Calculated properties

formula  space group  theory  result
thortveitite-type Cd2As2O7  -  r2SCAN shifted to the HSE06 gap  refractive index at long wavelengths 1.80; electronic permittivity 3.23; refractive index at 589 nm 1.83; birefringence at long wavelengths 0.031; birefringence at 589 nm 0.032; Abbe number 38
kesterite Cu2ZnGeS4  I-4  r2SCAN  hole mass (in the ab plane) 1.0 m_e; hole mass (along c) 0.80 m_e
orthorhombic Sr2FeGaO5  Cmc21  r2SCAN+U  nearest neighbours (Ga–O) 1.81 Å; nearest neighbours (Fe–O) 1.87 Å; nearest neighbours (Sr–O) 2.50 Å
cubic Cs2KCuCl6  Fm-3m  HSE06  sizes of the largest moments within atomic spheres (Cu) 0.88 μB; sizes of the largest moments within atomic spheres (Cl) 0.15 μB
tetragonal In2NpCl6  P42/mnm  r2SCAN+U  energy above hull 138 meV/atom; density 3.46 g/cm³
Ba2(O2)F6  P-1  r2SCAN  elastic constant (C24) -14.5 GPa; elastic constant (C25) -1.4 GPa; elastic constant (C26) 1.9 GPa; elastic constant (C34) -11.5 GPa; elastic constant (C35) -0.2 GPa; elastic constant (C36) -0.3 GPa
monoclinic FrLiCdO2  C2/m  r2SCAN  distance to the next valence band 0.00 eV
trigonal FrRbTeF6  P3  r2SCAN  electrons per atom (filled shells, F 2p) 5.7; band centre from the valence band top (filled shells, F 2p) -3.19 eV
Ni2PdP  Cmcm  r2SCAN  unscreened plasma energy of free electrons 4.33 eV; least unscreened plasma energy over polarisations 3.57 eV; lowest plasmon 20.68 eV; plasmonic quality −ε1/ε2 at 633 nm 0.25; sunlight absorbed by an opaque piece 42 %; daylight through a 10 nm film 31 %
monoclinic K2AgPa2Se6  C2/c  r2SCAN+rVV10  nearest neighbours (Ag–Se) 2.71 Å; nearest neighbours (Pa–Se) 2.76 Å; nearest neighbours (K–Se) 3.24 Å
monoclinic Rb2PbPuBr8  P2/m  r2SCAN+U  net magnetic moment 0.33 μB/atom
monoclinic C5H7N2O3PZn  P21/c  r2SCAN+rVV10  mean Bader charge (Zn) 1.36 e; mean Bader charge (C) 0.30 e; mean Bader charge (P) 3.67 e; mean Bader charge (O) -1.52 e; mean Bader charge (N) -1.33 e; mean Bader charge (H) 0.10 e